one Ti atom on free-standing monolayer 1T-ZrS2 with two S vacancies, one in each face and as close as they can be was studied in RPBE on r2SCAN+rVV10 geometries (remark: the same calculation in r2SCAN+rVV10 missed its lab check; includes a lasting relaxation of the sheet; the empty opening is metastable), where its E_TS − E_free atom for penetration through the sheet equals -3.41 eV and its saddle-point energy for permeation through the sheet, relative to an adatom on the pristine sheet equals 1.19 eV.
Within HSE06+rVV10 on r2SCAN+rVV10 geometries, one V atom on free-standing monolayer 1T-TiS2 with two S vacancies, one in each face and as close as they can be (remark: the same calculation in r2SCAN+rVV10 missed its lab check; the empty opening is metastable) is found to have an E_TS − E_free atom for penetration through the sheet of -2.96 eV and a saddle-point energy for permeation through the sheet, relative to an adatom on the pristine sheet of 1.10 eV.
Within r2SCAN+rVV10, one F atom on free-standing graphene with a divacancy rebuilt as three pentagons and three heptagons (remark: not checked against measurements; roughly relaxed, and needn't be a minimum or a saddle) is found to have an energy with respect to the isolated atom, constrained at the neck of the widest channel of 3.70 eV.
Within RPBE on r2SCAN+rVV10 geometries, single V atom on freestanding 1H-WS2 monolayer with two adjacent S column vacancies (four S atoms missing) (remark: the same calculation in r2SCAN+rVV10 missed its lab check) is found to have an E_TS − E_free atom for penetration through the sheet of -1.54 eV and a saddle-point energy for permeation through the sheet, relative to an adatom on the pristine sheet of 0.01 eV.
Within HSE06+rVV10 on r2SCAN+rVV10 geometries, Pb single atom on pristine InSe monolayer, free-standing (remark: the same calculation in r2SCAN+rVV10 missed its lab check) is found to have an E_TS − E_free atom for penetration through the sheet of 0.22 eV.
single Si atom on free-standing h-BN (monolayer), four-atom vacancy of one N and its three neighbours, 6 rim–H terminations was studied in HSE06-D3(BJ) on r2SCAN+rVV10 geometries (remark: r2SCAN+rVV10 missed the one such barrier measured; partly strain, at r2SCAN+rVV10's lattice constant), where its TS energy for crossing the sheet (free-atom reference) equals 0.30 eV and its penetration TS energy referenced to an adatom on the defect-free sheet equals 1.08 eV.
Within rev-vdW-DF2 on r2SCAN+rVV10 geometries, one Cs atom on free-standing monolayer 1T-HfS2 with one S vacancy in the upper face (remark: the same calculation in r2SCAN+rVV10 missed its lab check; may not be converged) is found to have an E_TS − E_free atom for penetration through the sheet of 3.11 eV and a saddle-point energy for permeation through the sheet, relative to an adatom on the pristine sheet of 5.95 eV.
one H atom on free-standing graphene with a divacancy whose 4 rim atoms are replaced by O was studied in r2SCAN+rVV10 (remark: not checked against measurements; roughly relaxed, and needn't be a minimum or a saddle), where its energy with respect to the isolated atom, constrained at the neck of the widest channel equals 0.93 eV.
Within HSE06-D3(BJ) on r2SCAN+rVV10 geometries, one O atom on free-standing graphene with a six-atom hole (one ring) whose 6 rim atoms are replaced by O (remark: r2SCAN+rVV10 missed the one such barrier measured; the top is that of leaving the landing site, not of the opening itself; changing places with one of the sheet's atoms may be far easier; partly strain, at r2SCAN+rVV10's lattice constant) is found to have a TS energy for crossing the sheet (free-atom reference) of -0.08 eV, an energy at the penetration saddle point, ½ O2 reference of 2.60 eV and a penetration TS energy referenced to an adatom on the defect-free sheet of 1.52 eV.
one Si atom on free-standing single-layer 1H-WSe2 with an opposite-face Se divacancy of minimal separation was studied in rev-vdW-DF2 on r2SCAN+rVV10 geometries (remark: r2SCAN+rVV10 missed the one such barrier measured; bonds of the sheet break open; partly strain, at r2SCAN+rVV10's lattice constant), where its TS energy for crossing the sheet (free-atom reference) equals -2.30 eV and its penetration TS energy referenced to an adatom on the defect-free sheet equals -1.04 eV.
one F atom on free-standing single-layer 1H-MoS2 with an opposite-face S divacancy of minimal separation was studied in RPBE-D3(0) on r2SCAN+rVV10 geometries (remark: r2SCAN+rVV10 missed the one such barrier measured; bonds of the sheet break open; partly strain, at r2SCAN+rVV10's lattice constant), where its TS energy for crossing the sheet (free-atom reference) equals -1.79 eV, its energy at the penetration saddle point, ½ F2 reference equals -0.81 eV and its penetration TS energy referenced to an adatom on the defect-free sheet equals -0.35 eV.
Within rev-vdW-DF2 on r2SCAN+rVV10 geometries, 1H-MoSe2 monolayer, free-standing, with one top-side Se point vacancy and one Zr atom (remark: the same calculation in r2SCAN+rVV10 missed its lab check; the highest hop lies on one face, not in the crossing) is found to have an E_TS − E_free atom for penetration through the sheet of -2.28 eV and a saddle-point energy for permeation through the sheet, relative to an adatom on the pristine sheet of 0.29 eV.
Within r2SCAN+rVV10, one S atom on a free-standing trigonal prismatic (1H) WSe2 monolayer with one top-plane Se atom removed (remark: r2SCAN+rVV10 missed the one such barrier measured; bonds of the sheet break open) is found to have a TS energy for crossing the sheet (free-atom reference) of 0.80 eV and a penetration TS energy referenced to an adatom on the defect-free sheet of 2.42 eV.
Within RPBE-D3(0) on r2SCAN+rVV10 geometries, graphene (free-standing) with a six-atom, single-ring vacancy, plus one Si atom (remark: r2SCAN+rVV10 missed the one such barrier measured; the top is no saddle, but the path's highest minimum; partly strain, at r2SCAN+rVV10's lattice constant) is found to have a TS energy for crossing the sheet (free-atom reference) of -6.93 eV and a penetration TS energy referenced to an adatom on the defect-free sheet of -6.50 eV.
isolated Pb atom on defective free-standing ML 1T-HfSe2 (one V_Se, upper Se sublayer) was studied in r2SCAN+rVV10 (remark: this method missed its lab check; may not be converged), where its E_TS − E_free atom for penetration through the sheet equals 1.08 eV, its energy change on moving one Pb atom from the bulk to the transition state for crossing the sheet equals 4.18 eV and its saddle-point energy for permeation through the sheet, relative to an adatom on the pristine sheet equals 2.93 eV.
one N atom on free-standing graphene with a divacancy rebuilt as three pentagons and three heptagons was studied in rev-vdW-DF2 on r2SCAN+rVV10 geometries (remark: r2SCAN+rVV10 missed the one such barrier measured; bonds of the sheet break open; partly strain, at r2SCAN+rVV10's lattice constant), where its TS energy for crossing the sheet (free-atom reference) equals -3.67 eV, its energy at the penetration saddle point, ½ N2 reference equals 1.45 eV and its penetration TS energy referenced to an adatom on the defect-free sheet equals -2.88 eV.
Within rev-vdW-DF2 on r2SCAN+rVV10 geometries, isolated Sc atom on defective free-standing ML 1T-TiS2 (one V_S, upper S sublayer) (remark: the same calculation in r2SCAN+rVV10 missed its lab check) is found to have an E_TS − E_free atom for penetration through the sheet of -3.93 eV and a saddle-point energy for permeation through the sheet, relative to an adatom on the pristine sheet of 2.17 eV.
single Ir atom on free-standing graphene with a six-atom vacancy (one ring removed) whose 6 edge atoms are substituted by O was studied in rev-vdW-DF2 on r2SCAN+rVV10 geometries (remark: the same calculation in r2SCAN+rVV10 missed its lab check), where its E_TS − E_free atom for penetration through the sheet equals -0.58 eV and its saddle-point energy for permeation through the sheet, relative to an adatom on the pristine sheet equals 0.93 eV.
Within RPBE on r2SCAN+rVV10 geometries, Zr adatom on free-standing 1L 1H-MoTe2 with one top-face Te atom exchanged for O (remark: the same calculation in r2SCAN+rVV10 missed its lab check) is found to have an E_TS − E_free atom for penetration through the sheet of -1.60 eV and a saddle-point energy for permeation through the sheet, relative to an adatom on the pristine sheet of 0.17 eV.
Within r2SCAN+rVV10, one Br atom on free-standing pristine graphene (remark: r2SCAN+rVV10 missed the one such barrier measured; bonds of the sheet break open; may not be converged) is found to have a TS energy for crossing the sheet (free-atom reference) of 14.23 eV and an energy at the penetration saddle point, ½ Br2 reference of 15.39 eV.